DFT results

At the PBE0-D3(BJ)//ωB97X-D3(BJ) level, the gas-phase ion-pair formation e⁻ + BaMe2 → BaMe⁺ + CH3⁻ + e⁻ (remark: not checked against measurements) shows a minimum energy thermochemically required for the reaction at 0 K of 6.71 eV.
At the transition-state theory on optB88-vdW//r²SCAN+rVV10 level, (2,4-dimethylpentadienyl)(ethylcyclopentadienyl)ruthenium adsorbed on a-SiO2 with a surface OH coverage of 4.1 per nm² (lateral cell area: 1.45 nm²) (remark: not checked against measurements; one patch of a glass that a learned potential made; the slab has a lower form) shows an Arrhenius activation energy of molecular desorption at 250 °C of 1.30 eV, a log10(k_des/s⁻¹) for molecular desorption at 150 °C of 2.7, a log10(k_des/s⁻¹) for molecular desorption at 250 °C of 5.7, a log10(k_des/s⁻¹) for molecular desorption at 350 °C of 7.7 and a log10(k_des/s⁻¹) for molecular desorption at 450 °C of 9.1.
At the a collision-limit estimate on PBE0-D3(BJ) level, the gas-phase reaction AlCl3(NH3) → AlCl3 + NH3 (remark: not checked against measurements) shows a log10 of the upper limit to the high-pressure-limit rate constant (s⁻¹) at 200 °C of -0.2, a log10 of the upper limit to the high-pressure-limit rate constant (s⁻¹) at 300 °C of 2.9 and a log10 of the upper limit to the high-pressure-limit rate constant (s⁻¹) at 400 °C of 5.0.
At the LAK on r²SCAN geometries level, an O atom (bonded to 1 In and 2 Ga; 3.66 Å from the defect) at interstitial H (charge -1; as a hydroxyl; nearest metals Zn at 2.4 Å, In at 2.7 Å, Zn at 2.8 Å, In at 2.9 Å and In at 2.9 Å) in low-density amorphous InGaZnO4 (5.24 g/cm³) (remark: such values missed their lab check; a learned potential made the glass; it may ionize in a larger cell; metals trap two of the electrons, and in HSE06 such forms are almost never as stable as charge +1) shows an electric quadrupole coupling constant C_Q of the O-17 nucleus of 5.51 MHz.
According to harmonic transition-state theory on rev-vdW-DF2, the reaction AlH3(N(CH3)3)* → AlH2(N(CH3)3)* + H* on Al-terminated θ-CuAl2(001) precovered with 8.2 Cl per nm² (1.46 nm² cell) (remark: this method missed its lab check on clean surfaces' barriers; the saddle has no imaginary mode on a rigid slab; the surface itself rearranges; the layer rearranges into a higher form than its reference, and a lower one may exist; any barrier to entering the layer is left out; may be too fast, as any rise to the separated fragments isn't counted) has a decadic logarithm of the reactive sticking coefficient at 300 °C in the absence of blocking by the layer of 0.0.
According to detailed balance with unit sticking on r²SCAN+rVV10//rev-vdW-DF2, Al(acac)Cl2 adsorbed on Al/Rh-terminated RhAl(110) (acac: acetylacetonate) (remark: the same calculation in rev-vdW-DF2 missed its lab check on binding energies) has a base-10 logarithm of the desorption rate constant in s⁻¹ at 200 °C of -0.2, a base-10 logarithm of the desorption rate constant in s⁻¹ at 300 °C of 3.4 and a base-10 logarithm of the desorption rate constant in s⁻¹ at 400 °C of 5.9.
At the scalar-relativistic LDA level, the La + Bi system (two neutral atoms in free space) (vs. Ecm, classical scattering on the repulsive part of V(r), lowest state found) (remark: not checked against measurements) shows a transport cross-section σtr at E = 100 eV of 6.57 Å², a transport cross-section σtr at E = 300 eV of 4.16 Å², a transport cross-section σtr at E = 1000 eV of 2.38 Å² and a transport cross-section σtr at E = 3000 eV of 1.33 Å².
At the r2SCAN level, the Σ9 (5 5 11)/(1 1 13)[1-10] asymmetric tilt grain boundary in fcc Ir (remark: not checked against measurements) shows a work of separation, W_sep of 4.77 J m⁻².